LAK on r²SCAN geometries run on amorphous phase of In-Ga-Zn-O with 2:1:2 cation stoichiometry, O atom (bonded to 2 In and 2 Zn; 2.48 Å from the defect) at an O vacancy (charge +2; the missing O was bonded to 3 In; nearest metals In at 2.5 Å, In at 2.5 Å, In at 2.5 Å, In at 3.3 Å and Zn at 3.4 Å) (remark: such values missed their lab check; a learned potential made the glass; includes a lasting rearrangement of the glass) finished: ¹⁷O NMR quadrupolar coupling parameter C_Q = -1.43 MHz
CCSD(T)//ωB97X-D3(BJ) run on gas-phase dissociative ionization e⁻ + RuMe(CO)2 → RuMe(CO) + CO⁺ + 2 e⁻ (remark: not checked against measurements) finished: reaction threshold energy from thermochemistry at 0 K = 15.61 eV
rev-vdW-DF2 run on Pd grown pseudomorphically on the clean (100) surface of cubic TaN (remark: the same calculation in r2SCAN+rVV10 missed its lab check on wetting; depends on the slab's thickness, as the crystal is unstable; includes a change of the substrate itself; a soft, vacancy-free slab, unlike the real crystal; the slab's layers can slide, which moves energies by 0.2 eV) finished: energy per atom to add ML 1, referenced to strain-free bulk metal (negative if wetting) = 0.12 eV, γ(1 ML/substrate) − γ(bare substrate), with μ_metal = E_bulk = 0.19 J m⁻², per-atom atomization energy of the first adsorbed monolayer, to free atoms and the bare substrate = 3.91 eV
rev-vdW-DF2 run on *CH3N(CH3)CH2CH2NCH3 → *CH3N(CH3)CH2CH2NCH2 + *H on CoSi2(111) (Si-terminated) finished: carbon-hydrogen distance in the activated complex (bond being broken) = 1.75 angstrom, ν_imag of the transition state (magnitude, slab frozen) = 665 cm^-1, net Bader charge on the adsorbate in the activated complex = -0.63 e, ZPE correction to E_a,fwd = -0.21 eV
r2SCAN run on amorphous InGaZnO4 of low density (5.53 g/cm³), O atom (bonded to 4 Zn; to 5 Zn without the defect; 3.59 Å from the defect) at an O vacancy holding one H (charge +1; as H on metal; the missing O was bonded to 1 In, 2 Ga and 1 Zn; nearest metals Ga at 1.7 Å, In at 2.5 Å, Ga at 2.6 Å, Zn at 2.7 Å and Ga at 3.4 Å) (remark: such values missed their lab check; a learned potential made the glass) finished: ¹⁷O NMR quadrupolar coupling parameter C_Q = 2.24 MHz, asymmetry η_Q of the quadrupole coupling tensor = 0.83
HISS run on monoclinic HfO2 (space group P2_1/c), substitutional As impurity at the Hf site (As_Hf), net spin 1 μB at charge -4 and 0 μB at charge -5 (remark: it has rearranged away from the named sites; one charge is never the lowest (negative U); an unsure charge correction) finished: configuration-coordinate difference ΔQ between the q = -4 and q = -5 equilibrium geometries = 3.84 amu^½ Å, largest atomic displacement between the -4 and -5 charge states = 0.22 angstrom
optB88-vdW//PBE0-D3(BJ) run on gas-phase reaction Al(N(CH3)2)2(acac) → Al(N(CH3)2)(acac) + N(CH3)2, acac: acetylacetonate (remark: not checked against measurements) finished: ΔH_rxn at 298 K = 351.2 kJ mol⁻¹
HSE06-D3(BJ)//r²SCAN+rVV10 run on amorphous SiO2 with 4.1 OH/nm², reaction O-[C6H12BO2]* + MoO2Cl2 → O-MoOCl2(O[C6H12BO2])* at a full inhibitor layer of pinacolborane (bound by HBpin + H* → BC6H12O2* + H2; 2.8 per nm²), 1.45 nm² cell (remark: not checked against measurements; one patch of a glass that a learned potential made; the reference layer relaxed to a lower form; the slab has a lower form) finished: reaction energy before product desorption, relative to the separated reactants = -0.17 eV
HSE06-D3(BJ)//r²SCAN+rVV10 run on amorphous Si3N4 slab bearing 4.3 NH2 and 4.3 NH per square nanometer of surface, etch step (*N)2(*NH)Si(NH2) + H2O(g) → (*N)(*NH)Si(NH2)(OH) + *NH (H2O breaking the Si-N back bond (to *N)), at the Si that starts bonded to N at 1.71, N at 1.71, N at 1.81 and N at 1.85 Å, whose 1.85 Å bond breaks, 1.16 nm² cell (remark: r2SCAN+rVV10 missed its lab check on barriers; a higher saddle may lie on the way; its edge-sharing tetrahedra may be unusually reactive; one patch of a glass that a learned potential made; one site of one small amorphous model; the surface is metastable, as it has a lower form) finished: E_act (adsorbed reactants → TS) = 1.57 eV, E(TS) − E(separated reactants) = 0.89 eV, reverse activation barrier = 2.79 eV
r²SCAN+rVV10//rev-vdW-DF2 run on ZnP2 (space group P41212) (remark: not checked against measurements) finished: formation enthalpy at 298 K including harmonic vibrational contributions, with solid Zn and black phosphorus as reference states = -0.314 eV per atom
RPBE + defect scattering theory run on Ni2Si (space group Pnma), Si vacancy (V_Si) (remark: not checked against measurements) finished: orientationally averaged specific residual resistivity (dilute limit) = 18.8 μΩ cm per at.%
HSE06 on r²SCAN geometries run on amorphous phase of In-Ga-Zn-O with 2:1:3 cation stoichiometry, O atom (bonded to 1 In, 1 Ga and 2 Zn; 2.64 Å from the defect) at an O vacancy holding two H (charge +2; as one H on metal and a hydroxyl; the missing O was bonded to 1 In and 3 Zn; nearest metals Zn at 1.7 Å, Zn at 2.2 Å, Zn at 2.2 Å, In at 2.5 Å and Zn at 3.0 Å) (remark: such values missed their lab check; a learned potential made the glass) finished: ¹⁷O NMR quadrupolar coupling parameter C_Q = 3.41 MHz